Computed values

NiBr2 [R-3m], +2.4% biaxial strain in the (0001) plane, other dimensions held
functional: LDA
largest atomic spin magnetic moment: 1.343 μ_B
lab value: unstrained NiBr2 (CdCl2 type, R-3m): ordered moment 2 μB (for Ni)